First-principles data

Task: estimate the r2SCAN meta-GGA result for CoMn4Ti5 in P4/mmm, no. 123 (remark: doubtful).
Answer: density of states N(E) averaged over approximately EF ± 0.2 eV 0.751 states/eV per atom, DOS spin polarization near EF -64.50 % and largest local spin magnetic moment μ_spin 2.045 μ_B

Task: estimate the r2SCAN meta-GGA result for the Ag2AsSe3 (010) surface in Imm2, no. 44 (12.0 Å thick film).
Answer: density of states N(E) averaged over approximately EF ± 0.2 eV 0.395 states/eV per atom

Task: estimate the DFT-LDA result for the Cu4Au (110) surface in I4/m, no. 87 (8.3 Å thick film) (remark: doubtful).
Answer: density of states N(E) averaged over approximately EF ± 0.2 eV 0.334 states/eV per atom

Task: estimate the BEEF-vdW result for the GaFeV2 (110) surface in Ama2, no. 40 (9.3 Å thick film).
Answer: density of states N(E) averaged over approximately EF ± 0.2 eV 1.024 states/eV per atom

Q: What does HSE12+SOC give for a slab model of the (100) surface of HfScMg (approximately 8 Å thick, with Zn on the outermost Mg sites)?
A: The density of states N(E) averaged over approximately EF ± 0.2 eV is 0.616 states/eV per atom.

Q: What does DFT-LDA give for a (100) film of Sc5GeS5 (about 11 Å thick (on the ordered crystal's own axes), with Y for the outermost Sc)?
A: The density of states N(E) averaged over approximately EF ± 0.2 eV is 0.281 states/eV per atom.

Task: estimate the r2SCAN meta-GGA result for the (001) surface of Ta2W in I4/mmm (14.6 Å film).
Answer: density of states N(E) averaged over approximately EF ± 0.2 eV 0.750 states/eV per atom

Task: estimate the GGA-PBEsol result for the (100) surface of TiRu4Ge3 in I4/mmm (6.4 Å film).
Answer: density of states N(E) averaged over approximately EF ± 0.2 eV 0.696 states/eV per atom

Task: estimate the DFT-LDA result for a sheet of PdZrMoSe6 in Cm (1 layer).
Answer: density of states N(E) averaged over approximately EF ± 0.2 eV 0.301 states/eV per atom

Q: What does GGA-PBEsol give for the (10-10) surface of CoPdSn2 in P-3m1 (13.6 Å film)?
A: The density of states N(E) averaged over approximately EF ± 0.2 eV is 0.570 states/eV per atom.

Q: What does optPBE-vdW give for the ZnAuGe (110) surface in F-43m, no. 216 (10.7 Å thick film)?
A: The density of states N(E) averaged over approximately EF ± 0.2 eV is 0.283 states/eV per atom.

Task: estimate the GGA-PBEsol result for Cu3Pt in Pm-3m, no. 221.
Answer: density of states N(E) averaged over approximately EF ± 0.2 eV 0.494 states/eV per atom

Task: estimate the HISS result for the SnPd5Mg6 (010) surface in Immm, no. 71 (10.0 Å thick film).
Answer: density of states N(E) averaged over approximately EF ± 0.2 eV 0.291 states/eV per atom

Q: What does GGA-PBEsol give for the Al2ZrSi (100) surface in I4/mmm, no. 139 (7.7 Å thick film)?
A: The density of states N(E) averaged over approximately EF ± 0.2 eV is 0.467 states/eV per atom.

Task: estimate the r2SCAN meta-GGA result for the Cu2GdGe2 (100) surface in I4/mmm, no. 139 (6.0 Å thick film).
Answer: density of states N(E) averaged over approximately EF ± 0.2 eV 0.479 states/eV per atom, DOS spin polarization near EF 27.84 % and largest local spin magnetic moment μ_spin 6.957 μ_B

Task: estimate the r2SCAN+SOC result for the (100) surface of Pt8Al in I4/mmm (16.5 Å film).
Answer: density of states N(E) averaged over approximately EF ± 0.2 eV 0.983 states/eV per atom